Computed values

PBEsol ΔSCF on r²SCAN geometries run on cubic MgO in Fm-3m, germanium replacing magnesium (GeMg), charge 0, atom: Ge with 6 O at 2.23 to 2.24 Å, part of the defect (remark: such values missed their lab check) finished: Ge 2p XPS chemical shift vs. Ge on the Mg site (q = +2) = -2.37 eV
rev-vdW-DF2 run on Cu_Ta defect at a depth of 3.7 Å in N-terminated ε-TaN(10-11) (remark: this method missed its lab check on pure metals) finished: energy to replace one tantalum atom with copper using the elemental solids as reservoirs = 4.50 eV
r2SCAN run on amorphous In-Ga-Zn oxide (In:Ga:Zn = 5:1:6), nearest metal to an H on metal at an O vacancy holding one H (charge +1) (remark: such values missed their lab check; a learned potential made the glass) finished: ⁷¹Ga nuclear quadrupole coupling constant C_Q (mean absolute value, 4 sites with Ga in that position) = 14.8 MHz, minimum magnitude of C_Q(⁷¹Ga) over 4 such Ga sites = 13.5 MHz, upper end of the range of unsigned ⁷¹Ga quadrupole couplings C_Q at 4 such gallium sites = 16.5 MHz, 1σ variability of the ⁷¹Ga QCC magnitude (C_Q) among 4 Ga sites = 1.4 MHz
CCSD(T)//PBE0-D3(BJ) run on gas-phase reaction SiH3Cl → SiH3 + Cl finished: bond strength as the dissociation enthalpy at T = 298 K = 447.8 kJ/mol
transition-state theory on ωB97M(2)//PBE0-D3(BJ) run on gas-phase reaction V(NEt2)4 + NH3 → V(NH2)(NEt2)3 + HNEt2 (remark: not checked against measurements; the barrier from the reactants' complex may be much higher) finished: log10 of the rate per molecule in s⁻¹ at a co-reactant partial pressure of 100 Pa and 200 °C = -6.9, log10 of the rate per molecule in s⁻¹ at a co-reactant partial pressure of 100 Pa and 300 °C = -5.4, log10 of the rate per molecule in s⁻¹ at a co-reactant partial pressure of 100 Pa and 400 °C = -4.4
rev-vdW-DF2 on r²SCAN+rVV10 geometries run on H2S/porous graphene (one molecule, free-standing sheet, one C6 ring removed, 6 rim atoms with one H each) (remark: r2SCAN+rVV10 missed its lab check on the few such cases measured) finished: ΔE_ads in the physisorption well (negative when bound) = -0.280 eV
HSE06 run on 3C-SiC, aluminum replacing carbon (AlC) (remark: a charge may not be stable; not checked against measurements) finished: E(+2/+3) - E_VBM = 0.72 eV, E_CBM - E(+2/+3) = 1.50 eV, E(+1/+2) - E_VBM = 0.92 eV, E_CBM - E(+1/+2) = 1.31 eV
r²SCAN+rVV10 run on TiCl4 adsorbed on GaN(0001), with NH2 on three in four of the top Ga atoms and NH3 on the rest, coverage 0.95 per nm², intact (remark: the slab has an unscreened polarization field) finished: total Bader charge summed over the adsorbate atoms, net of nuclear charge = -0.03 e, adsorption-induced change in vacuum level, ΔE_vac = 0.16 eV